transition-state theory on optB88-vdW//r2SCAN+rVV10 run on clean Mo(110), reaction SiH3(NiPr2) → SiH2(NiPr2)* + H* (SiH3(NiPr2) = (diisopropylamino)silane) at a full inhibitor layer of butanethiol (bound by BuSH → C4H9S* + ½ H2; 5.9 per nm²), lateral cell area 1.54 nm², under 10 Pa of gas (remark: not checked against measurements; from a constrained structure, not a true saddle; the inhibitors move aside, over an unknown barrier; the top may be a constrained point on the way into the layer; with estimated vibrations) finished: Ea(from adsorbed state, 250 °C) in the Arrhenius rate law = 3.68 eV, log10 of the rate constant from the adsorbed state in s⁻¹ at 250 °C = -23.3, log10 of the reactive sticking coefficient at 250 °C = -36.7
scalar-relativistic CCSD(T) run on neutral Cr atom interacting with a neutral Mn atom in vacuum, zero of energy at infinitely separated atoms, lowest electronic state obtained (remark: not checked against measurements) finished: E_int at R = 1.2 Å = 15.21 eV, E_int at R = 1.5 Å = 2.844 eV, E_int at R = 1.6 Å = 2.127 eV, E_int at R = 1.8 Å = 1.125 eV, E_int at R = 2 Å = 0.455 eV, E_int at R = 2.2 Å = -0.012 eV
HSE06-D3(BJ)//r2SCAN+rVV10 run on Si(111) with a single hydrogen atom chemisorbed on each first-layer silicon atom, etch step (*Si)GeH(OH)2 + HCl(g) → *SiH + GeHCl(OH)2(g) (HCl breaking the last Ge-Si back bond), periodic slab with a lateral area of 1.15 nm² (remark: its k-points omit Γ, so the gap may be too wide) finished: lowest unoccupied orbital energy ε_LUMO of the slab relative to E_vac (post-step, any volatile product removed) = -3.42 eV
a collision-limit estimate on r2SCAN-D4//PBE0-D3(BJ) with Lindemann falloff run on gas-phase reaction AlBr2I → AlBrI + Br (remark: not checked against measurements) finished: log10 of the upper limit to the rate constant in s⁻¹ at 300 °C in 100 Pa of N₂ = -22.1
r2SCAN molecular dynamics run on rearranged form of amorphous SiO2 with F, recoil ejection of O from the surface, PKA: O with 2 O–Si bonds to the surface, depth from topmost atom: 0.80 Å, direction: outward normal, cell: 1.45 nm², temperature: 0 K (remark: not checked against measurements; a learned potential made the glass; from the kinematics of one elastic head-on hit from behind, so not a sputtering threshold) finished: minimum He projectile energy E_min for the threshold recoil = 17.0 eV, minimum Ne projectile energy E_min for the threshold recoil = 11.0 eV, minimum Ar projectile energy E_min for the threshold recoil = 13.3 eV, minimum Kr projectile energy E_min for the threshold recoil = 20.2 eV, minimum Xe projectile energy E_min for the threshold recoil = 28.1 eV, electron energy Ee required to produce the threshold recoil in a head-on elastic collision = 74.1 keV
scalar-relativistic ωB97M-V run on an isolated pair of neutral Ru and Sn atoms, lowest electronic state found, spin-unrestricted (remark: unlike r2SCAN's) finished: number of spin-up minus spin-down electrons with the atoms 0.45 Å apart = 2, number of spin-up minus spin-down electrons with the atoms 0.6 Å apart = 0.00
DFT-PBEsol run on Sn2 cluster adsorbed on the bare (100) surface of distorted cubic TaN, energetically preferred flat adsorption geometry (remark: a soft, vacancy-free slab, unlike the real crystal) finished: d_min(Sn-Sn) in the cluster = 3.10 Å, min. distance to a surface nitrogen atom = 2.28 Å, sum of the Bader charges of the cluster atoms = 0.12 e, ms of the cluster (Hirshfeld, net) = 0.0 Bohr magnetons, cluster adhesion energy referenced to the unrelaxed gas-phase cluster in its supported shape (positive means bound) = 4.73 eV
rev-vdW-DF2//r2SCAN+rVV10 run on NF₃ adsorbed on a clean amorphous InGaZnO₄ surface, non-dissociative adsorption, θ = 0.86 nm⁻² (remark: not checked against measurements; one small patch, and a learned potential made the glass; at best metastable, as a reacted form is lower in r2SCAN+rVV10) finished: adsorption energy, negative when adsorption is favourable = -0.31 eV
rev-vdW-DF2 run on hydroxylated MgO(111), with 13.1 bridging OH per nm², band of the O-H stretch of OH bonded to three Mg (6 modes per cell) at the reacting site before the step O-H* + HfCl4 → O-HfCl3* + HCl, 0.9 nm² cell (remark: such values missed their lab check in r2SCAN+rVV10) finished: intensity-weighted band center in the harmonic approximation = 3778 cm^-1
r2SCAN+rVV10 run on antipolar orthorhombic (Pbca) HfO2 with Zr on 25% of the cation sites, with the dopants filling adjacent cation planes in turn, normal to the polar phase's a axis, stress-free, Hf24Zr8O64 cell finished: mean Bader net atomic charge on zirconium = 2.69 e, mean Bader net atomic charge on hafnium = 2.73 e, mean Bader net atomic charge on oxygen = -1.36 e
r2SCAN+rVV10 run on Si(OEt)4 adsorbed on bare Pt(111), non-dissociative adsorption, θ = 0.94 nm⁻² (remark: this method missed its lab check) finished: adsorption energy, negative when adsorption is favourable = -1.59 eV
HSE06 (partly with r2SCAN force constants) + T-matrix and Boltzmann transport run on β-gallium oxide, Sn-on-Ga substitution, octahedral Ga site, +1 charge state, free-carrier scattering neglected, defect concentration 1×10²⁰ cm⁻³ (remark: the same calculation in r2SCAN missed its lab check on dopants that give free carriers; the defect's scattering is probably a little low; the longest shear waves are probably too slow) finished: mean inverse phonon lifetime at 1 THz from defect-induced force-constant changes alone = 0.037 ns⁻¹
HSE06 ΔSCF on r2SCAN+rVV10 geometries run on hydrogen-passivated Si₀.₅Ge₀.₅(100)-2×1 surface (one H on each dimer atom), surface Si atom (bonded to H, Si and Ge, and to Br of the adsorbate; level with the adsorbate-free surface's top heavy atom) beside reacted Br2 (split into Br (on Ge) and Br (on Si)), areal coverage of 0.82 per square nanometer (remark: its lab check passed, but had no case like this; one random arrangement of the alloy; other products may be lower) finished: Si 2p3/2 core-level binding energy (CLBE, from the surface's pre-adsorption vacuum level, aligned to one measured peak) = 104.95 eV, Si 2p3/2 binding energy shift relative to the substrate peak = 0.95 eV
DFT (LDA) run on wurtzite GaN with B on 16.7% of the cation sites, (0001) film at 0% biaxial strain, one quasi-random Ga40B8N48 cell, single domain (remark: not checked against measurements) finished: elastic stiffness constant C11 = 409 GPa, elastic stiffness constant C12 = 147 GPa, elastic stiffness constant C13 = 119 GPa, elastic stiffness constant C33 = 305 GPa, elastic stiffness constant C44 = 111 GPa
transition-state theory on optB88-vdW//r2SCAN+rVV10 run on amorphous HfO₂ with 6.7 OH/nm², tetrakis(ethylmethylamido)hafnium adsorbed on a full inhibitor layer of bis(dimethylamino)dimethylsilane (bound by SiMe2(NMe2)2 + H* → SiC4H12N* + C2H7N; 1.7 per nm²), less one molecule per cell,, lateral cell area 1.19 nm², under 10 Pa of gas (remark: not checked against measurements; crowded by its periodic images; one patch of a glass that a learned potential made; with estimated vibrations) finished: log10 θeq of the intact molecule at 250 °C, neglecting reactions = -0.2
ωB97M-V//ωB97X-D3(BJ) run on loss of Cl⁺ from gas-phase BCl(PH₃)⁺ leaving neutral B(PH₃) (remark: not checked against measurements; a ground state's spin is unsure) finished: dissociation energy at 0 K = 10.85 eV
LAK ΔSCF on r2SCAN geometries run on a-In–Ga–Zn–O with cation ratio In:Ga:Zn = 3:1:2, Zn atom (neighbours O at 1.95, 1.95, 1.98 and 2.10 Å; nearest metal Ga at 2.98 Å), undefected host, quenched structure no. 3 (remark: not checked against measurements; a learned potential made the glass) finished: zinc 2p core-level binding energy minus its mean value in the film without defects = -0.07 eV
ωB97M-V//ωB97X-D3(BJ) run on gaseous WS2, name: tungsten disulfide finished: W-centred 5d character of the orbital holding the additional electron in the structurally relaxed anion = 59 %, S-centred 3p character of the orbital holding the additional electron in the structurally relaxed anion = 24 %, W-centred 6s character of the orbital holding the additional electron in the structurally relaxed anion = 11 %, weight of the relaxed anion's excess-electron orbital outside the span of the occupied free-atom shells = 7 %, √⟨r²⟩ of the excess-electron orbital at the anion's equilibrium structure = 1.7 Å
ωB97X-D3(BJ) run on gaseous Sn(NHMe)4⁻, doublet, anion of: tetrakis(methylamido)tin finished: ZPE correction = 5.792 eV
B2GP-PLYP-D3(BJ)//ωB97X-D3(BJ) run on gaseous FeI2(CO)3⁺, doublet, rearranged, cation of: tricarbonyldiiodoiron (remark: the quartet is spin-contaminated, so the true gap may differ much; a ground state's spin is unsure; lacks the spin-orbit correction) finished: electronic energy of the quartet relative to the doublet = 0.08 eV
r2SCAN+rVV10 run on layered hexagonal (held flat) Al0.83Sc0.17N with Gd on 12.5% of the cation sites, stress-free, one quasi-random Al34Sc8Gd6N48 cell finished: effective coordination number around Al = 4.3, mean bond length around Al = 1.972 Å, effective coordination number around Gd = 4.8, mean bond length around Gd = 2.254 Å, effective coordination number around Sc = 4.7, mean bond length around Sc = 2.116 Å
DFT-r2SCAN run on Ge (Fd-3m) doped with 0.463 at.% substitutional Sb (2.0×10²⁰ cm⁻³), periodically repeated neutral dopants, lattice constants fixed at the undoped r2SCAN values, no SOC, L-point conduction band edge (remark: the same calculation in HSE06 missed its lab check; the band edge that is followed isn't the host's outermost in this method) finished: computed change in Eg with doping (host-like valence edge to host-like conduction edge) = -0.003 eV
PBEsol ΔSCF on HSE06 geometries run on amorphous HfO2 on amorphous In2O3, O atom (bonded to 3 In at 2.05 to 2.16 Å; 2.5 Å from the defect's centre; 2.7 Å into the amorphous In2O3 from the interface) at an O vacancy with added NH (charge +2; 1.3 Å into the amorphous In2O3 from the interface) in a stack (remark: atoms' shifts narrowly missed their lab check; one small model of the interface; includes a wider rearrangement of the stack) finished: change in the same atom's O 1s binding energy on introducing the defect = 0.04 eV, O 1s ΔBE, initial-state part (with defect minus without, same atom) = 0.10 eV, screening part of the defect-induced O 1s core-level shift (same atom, with vs. without the defect) = -0.06 eV
DD-RSH-CAM run on sinoite (disilicon dinitride oxide), Ni-on-Si substitution (remark: this method missed its lab check on levels) finished: spectral width of the emission at room temperature (h⁺ capture, initial q = -2) = 0.80 eV
r2SCAN + harmonic transition-state theory run on TiN in Fm-3m, I migration by the interstitial mechanism, at rest I takes a site of N and pushes that atom out, under 1 bar each of HI and H2, as if the solution stayed dilute and no compound formed (remark: not checked against measurements; the small cell strains the interstitial, raising its energy; the small cell strains the saddle, raising its energy; a lower path may have been missed) finished: base-10 logarithm of the permeability in atoms per meter per second at 100 °C = -238.9, base-10 logarithm of the permeability in atoms per meter per second at 400 °C = -124.8, base-10 logarithm of the permeability in atoms per meter per second at 800 °C = -71.9
CCSD(T)//ωB97X-D3(BJ) run on vapor-phase NiCl₂(OH₂) splitting into neutral NiCl₂ and H₂O fragments (remark: not checked against measurements) finished: BDE(0 K) = 0.78 eV
DFT-r2SCAN run on interstitial H near the interface of Si3N4 on the polar faces of GaN, 5.4 Å into the GaN from interface 2, the N face, (000-1), of GaN against Si3N4, bonded to 1 Ga + 1 N at charge +1, bonded to 3 Ga at charge -1, Fermi level at the VBM of GaN, against H2 molecules (remark: one site in one model; not checked against measurements) finished: formation energy of the +1 charge state = -0.06 eV, formation energy of the -1 charge state = 4.20 eV
ωB97M-V//ωB97X-D3(BJ) run on gaseous Re(OH)4⁺, singlet, cation of: tetrahydroxorhenium finished: E(triplet) − E(singlet) = 0.29 eV
rev-vdW-DF2 run on a 5-layer stack of GaS in AbbA BccB AbbA BccB AbbA stacking, sites lettered from the bottom, anions in capitals (remark: not checked against measurements) finished: Ev vs. top-surface vacuum level = -5.864 eV, vacuum-aligned CBM (top-side vacuum reference) = -4.182 eV
r2SCAN with semicore states run on a-In–Ga–Zn–O with cation ratio In:Ga:Zn = 3:1:1, O atom (bonded to 3 In and 1 Zn at 2.00 to 2.53 Å), undefected host, quenched structure no. 4 (remark: such values missed their lab check; a learned potential made the glass) finished: ¹⁷O C_Q = -2.13 MHz
DFT-HSE06 run on Si dangling bond (backed by three Si) near the interface of HfO2/SiO2 on Si(001) (model 2), depth 0.6 Å in the Si, lower (001) face against SiO₂, interface 4 (remark: one site in one model; one charge is only metastable; this method failed its lab check) finished: vertical (Franck–Condon) transition level from charge state +1 to 0, above EV of Si = 0.15 eV, energy gained by relaxing the defect in charge state 0 from the geometry of charge state +1 = 0.27 eV, ΔQ between the relaxed geometries of charge states +1 and 0 = 2.6 amu^½ Å
B2GP-PLYP-D3(BJ)//ωB97X-D3(BJ) run on gaseous Y(OMe), name: methoxoyttrium (remark: not checked against measurements) finished: IP_vert = 5.98 eV, IE_ad = 5.94 eV